[r2SCAN] beta-AlNi, neutral Ni on the Al site, 32-atom cell: density of states within about 0.4 eV of the Fermi energy = 0.463 states/eV per atom
[PBEsol] frohbergite (FeTe2): density of states within about 0.4 eV of the Fermi energy = 0.380 states/eV per atom
[r2SCAN] TaWC2 in P-6m2: density of states within about 0.4 eV of the Fermi energy = 0.481 states/eV per atom
[r2SCAN+rVV10] Ga2AgHf in P4/mmm, neutral Hf on the Ag site, 32-atom cell: density of states within about 0.4 eV of the Fermi energy = 0.352 states/eV per atom
[PBEsol] NiTi3 in Pm-3m: density of states within about 0.4 eV of the Fermi energy = 1.577 states/eV per atom
[PBEsol] Al5Cu in Cmmm, substitutional Co on the Cu site, 1 in 6: density of states within about 0.4 eV of the Fermi energy = 0.381 states/eV per atom
[r2SCAN+rVV10] MnNi in P4/mmm, substitutional Hg on the Ni site, 1 in 18: density of states within about 0.4 eV of the Fermi energy = 0.542 states/eV per atom, net spin magnetization integrated over the cell = 0.000 μ_B, largest atomic spin magnetic moment = 3.617 μ_B
[r2SCAN] Ru3YB2 in P6/mmm, substitutional P on the B site, 16.7% P: density of states within about 0.4 eV of the Fermi energy = 0.539 states/eV per atom
[PBEsol] AlGaNAs in P2221 (remark: doubtful): density of states within about 0.4 eV of the Fermi energy = 0.137 states/eV per atom
[PBE] MoN in P63/mmc, neutral missing Mo atom (site 2 of 2), 32-atom cell: density of states within about 0.4 eV of the Fermi energy = 0.386 states/eV per atom
[PBEsol] Pd2Si in P-62m, substitutional Bi on the Si site (site 2 of 2), 16.7% Bi: density of states within about 0.4 eV of the Fermi energy = 0.180 states/eV per atom
[PBE] Mo3CrN4 in P-6m2: density of states within about 0.4 eV of the Fermi energy = 0.548 states/eV per atom
[PBEsol] TaS2, 2D slab (remark: doubtful): density of states within about 0.4 eV of the Fermi energy = 0.616 states/eV per atom
[PBE] Mo4SSeTe6, neutral Te-on-Mo antisite (next to 2 Mo, 1 Se and 5 Te) in a sheet, 24-atom cell: density of states within about 0.4 eV of the Fermi energy = 0.404 states/eV per atom
[PBEsol] GaInSbAs in P3m1: density of states within about 0.4 eV of the Fermi energy = 0.127 states/eV per atom
[BLYP] NiAuO2 in P-4m2: density of states within about 0.4 eV of the Fermi energy = 0.627 states/eV per atom
[r2SCAN] TaZr3Hf2N6 in P3m1, substitutional Nb on the Hf site (site 2 of 2), 25% Nb: density of states within about 0.4 eV of the Fermi energy = 0.315 states/eV per atom
[r2SCAN+D3(BJ)] TiNbAl6 in C2/m, Ge substituting for Al (next to 8 Al, 1 Nb and 3 Ti), 1 in 18: density of states within about 0.4 eV of the Fermi energy = 0.252 states/eV per atom
[PBE] CoRu in P3m1, substitutional Fe on the Co site (site 1 of 4), 25% Fe (remark: doubtful): density of states within about 0.4 eV of the Fermi energy = 1.182 states/eV per atom, spin polarisation of the electronic states near the Fermi level = -7.64 %, net spin magnetization integrated over the cell = 3.171 μ_B, largest atomic spin magnetic moment = 1.447 μ_B
[PBE] TiGeSi in F222, Al substituting for Ge, 1 in 12: density of states within about 0.4 eV of the Fermi energy = 0.400 states/eV per atom
[vdW-DF-C09] MoNbB4 in P6/mmm, substitutional Ta on the Nb site, 1 in 4: density of states within about 0.4 eV of the Fermi energy = 0.379 states/eV per atom
[SCAN] Si4Ge3Sn in P3m1, substitutional Al on the Si site (next to 4 Si), 6.25% Al: density of states within about 0.4 eV of the Fermi energy = 0.081 states/eV per atom
[PBE] HfZrCO in R3m: density of states within about 0.4 eV of the Fermi energy = 0.285 states/eV per atom
[r2SCAN] Nb2SrBaO6 in P4/mmm, neutral missing O atom (4-fold site), 30-atom cell: density of states within about 0.4 eV of the Fermi energy = 0.315 states/eV per atom